Simulation summary

Au3PoO6 (C2/m); r2SCAN shifted to the HSE06 gap; 589 nm refractive index along an indicatrix axis inclined at 43° to a: 1.34; real part of the refractive index for E ∥ b at 589 nm: 0.25; 589 nm refractive index for polarization 43° off the c-axis: 2.63
Ni15O16 (R-3m, No. 166); r2SCAN+U shifted to the HSE06 gap; ordinary refractive index at 589 nm: 2.48; n_c(589 nm): 2.80
VCrKCl6 (P-31c, No. 163); r2SCAN+U+rVV10 shifted to the HSE06 gap; ordinary refractive index at 589 nm: 2.96; n_c(589 nm): 1.77
HgTiAs2O8 (C2/m, No. 12); r2SCAN shifted to the HSE06 gap; real part of the refractive index for E ∥ b at 589 nm: 1.88; n(589 nm, E ⊥ ab): 1.92; refractive index along the a axis at 589 nm: 2.00
C13H16O3 (P21, No. 4); r2SCAN+rVV10 shifted to the HSE06 gap; 589 nm refractive index for polarization 14° off the c-axis: 1.63; real part of the refractive index for E ∥ b at 589 nm: 1.66; 589 nm refractive index along an indicatrix axis inclined at 16° to a: 1.67
Rb2Ac2PaS6 (C2/m); r2SCAN+rVV10 shifted to the HSE06 gap; n(589 nm, E ⊥ ab): 1.99; real part of the refractive index for E ∥ b at 589 nm: 2.22; refractive index along the a axis at 589 nm: 2.23
C12H24Br8Fe3N24 (P-3); r2SCAN+rVV10 shifted to the HSE06 gap; ordinary refractive index at 589 nm: 1.81; n_c(589 nm): 1.75
C14H12N2O (P-1, No. 2); r2SCAN+rVV10 shifted to the HSE06 gap; 589 nm refractive index along an indicatrix axis inclined at 11° to a: 1.56; real part of the refractive index at 589 nm with the electric field 28° off the b axis: 2.00; 589 nm refractive index for polarization 31° off the c-axis: 2.17
ordered Hg0.5Zn0.5S (Pmc21, No. 26); r2SCAN shifted to the HSE06 gap; refractive index along the a axis at 589 nm: 2.67; real part of the refractive index for E ∥ b at 589 nm: 2.77; n_c(589 nm): 2.82
WTeSe (P-6m2, No. 187); r2SCAN shifted to the HSE06 gap+SOC; ordinary refractive index at 589 nm: 4.54; n_c(589 nm): 3.62
TlYS2O8 (C2/m, No. 12); r2SCAN shifted to the HSE06 gap; 589 nm refractive index along an indicatrix axis inclined at 7° to a: 1.64; real part of the refractive index for E ∥ b at 589 nm: 1.64; refractive index at 589 nm nearly normal to the ab plane: 1.66
TlLi4Br5 (P3m1, No. 156); r2SCAN+rVV10 shifted to the HSE06 gap; ordinary refractive index at 589 nm: 1.82; n_c(589 nm): 1.86
dysprosium oxide (Dy2O3) (P-3m1, No. 164); r2SCAN shifted to the HSE06 gap; ordinary refractive index at 589 nm: 2.04; n_c(589 nm): 2.00; vs measured: Dy2O3 (Ia-3): refractive index 2.09
C14H13Ag2NO5P2 (P-1, No. 2); r2SCAN+rVV10 shifted to the HSE06 gap; 589 nm refractive index for polarization 35° off the c-axis: 1.71; real part of the refractive index at 589 nm with the electric field 25° off the b axis: 1.78; 589 nm refractive index along an indicatrix axis inclined at 41° to a: 1.83
Rb2CrCl3F (Immm); r2SCAN+U+rVV10 shifted to the HSE06 gap; refractive index along the a axis at 589 nm: 1.60; real part of the refractive index for E ∥ b at 589 nm: 1.78; n_c(589 nm): 1.67
InTl4K3Br8 (R-3m, No. 166); r2SCAN+rVV10 shifted to the HSE06 gap; ordinary refractive index at 589 nm: 2.11; n_c(589 nm): 2.12
KEuS2O8 (P-3m1, No. 164); r2SCAN shifted to the HSE06 gap; ordinary refractive index at 589 nm: 1.68; n_c(589 nm): 1.71
NpK2GeSe4 (P2/m, No. 10); r2SCAN+rVV10 shifted to the HSE06 gap; refractive index at 589 nm nearly normal to the ab plane: 2.55; real part of the refractive index for E ∥ b at 589 nm: 2.92; 589 nm refractive index along an indicatrix axis inclined at 5° to a: 3.38
NaCsSb (I4/mmm, No. 139); r2SCAN+rVV10 shifted to the HSE06 gap; ordinary refractive index at 589 nm: 2.66; n_c(589 nm): 3.30
NpBa2Tl3S6 (C2/m, No. 12); r2SCAN+rVV10 shifted to the HSE06 gap; 589 nm refractive index along an indicatrix axis inclined at 31° to a: 2.77; real part of the refractive index at 589 nm with the electric field 15° off the b axis: 2.92; 589 nm refractive index for polarization 48° off the c-axis: 3.17
TaHPo2 (R3m); r2SCAN shifted to the HSE06 gap+SOC; ordinary refractive index at 589 nm: 5.19; n_c(589 nm): 3.79
ZnCoF4 (P21/c); r2SCAN+U shifted to the HSE06 gap; real part of the refractive index for E ∥ b at 589 nm: 1.54; 589 nm refractive index along an indicatrix axis inclined at 32° to a: 1.54; 589 nm refractive index for polarization 54° off the c-axis: 1.56
CdCs4Sb2 (R-3m, No. 166); r2SCAN+rVV10 shifted to the HSE06 gap; ordinary refractive index at 589 nm: 2.69; n_c(589 nm): 3.86
Ti3CrLi4S8 (Cm, No. 8); r2SCAN shifted to the HSE06 gap; n(589 nm, E ⊥ ab): 2.79; real part of the refractive index for E ∥ b at 589 nm: 4.29; refractive index along the a axis at 589 nm: 4.61
Bi2SnBa2 (Cmc21, No. 36); r2SCAN+rVV10 shifted to the HSE06 gap; refractive index along the a axis at 589 nm: 4.31; real part of the refractive index for E ∥ b at 589 nm: 3.88; n_c(589 nm): 4.27
Be3YAs3 (R-3, No. 148); r2SCAN shifted to the HSE06 gap; ordinary refractive index at 589 nm: 4.09; n_c(589 nm): 4.83
Cr12Ga2Mg3Se24 (I-4m2, No. 119); r2SCAN shifted to the HSE06 gap; ordinary refractive index at 589 nm: 3.55; n_c(589 nm): 3.62
Ac2HoK3Se6 (C2/m, No. 12); r2SCAN+rVV10 shifted to the HSE06 gap; n(589 nm, E ⊥ ab): 2.23; real part of the refractive index for E ∥ b at 589 nm: 2.37; refractive index along the a axis at 589 nm: 2.37
Cs2LaYSe4 (P-3m1); r2SCAN+rVV10 shifted to the HSE06 gap; ordinary refractive index at 589 nm: 2.42; n_c(589 nm): 2.33
V4Bi3GdO16 (C222, No. 21); r2SCAN shifted to the HSE06 gap; refractive index along the a axis at 589 nm: 2.48; real part of the refractive index for E ∥ b at 589 nm: 2.23; n_c(589 nm): 2.23
W2MgBa3O9 (C2, No. 5); r2SCAN+U shifted to the HSE06 gap; real part of the refractive index for E ∥ b at 589 nm: 1.70; 589 nm refractive index for polarization 38° off the c-axis: 1.72; 589 nm refractive index along an indicatrix axis inclined at 37° to a: 2.42
AgRbBrF (P-6m2, No. 187); r2SCAN+rVV10 shifted to the HSE06 gap; ordinary refractive index at 589 nm: 1.90; n_c(589 nm): 1.75